Calculated properties

compound & symmetry & system & measured & theory & result \\
\hline
tetragonal BeZn₃S₄ & No. 121 & - & - & PET-OMat-S (machine-learned potential) & isotropic shear modulus μ (Hill approximation) 40.12 GPa; aggregate Young's modulus Y (VRH) 102.1 GPa; single-crystal elastic constant C11 110.3 GPa; single-crystal elastic constant C12 57.21 GPa; single-crystal elastic constant C13 57.11 GPa; single-crystal elastic constant C33 108.6 GPa \\
monoclinic Na₂Pb₂S₃ & No. 12 & - & - & SCAN+rVV10 & hole effective mass (harmonic mean over directions) 0.443 m_0 \\
alpha-lead monoxide & - & Cd substituting for Pb (Cd_Pb), 1 in 16 & undoped PbO (litharge (α, tetragonal), P4/nmm): band gap 1.9 eV & DFT (LDA) & theoretical width of the largest electronic gap close to EF 1.366 eV; theoretical energy gap between occupied and unoccupied states 1.366 eV \\
cubic TiFeIrGa & No. 216 & - & - & MACE-MPA-0 (machine-learned potential) & lowest zone-center optical phonon frequency (negative if imaginary) 170.6 cm⁻¹ \\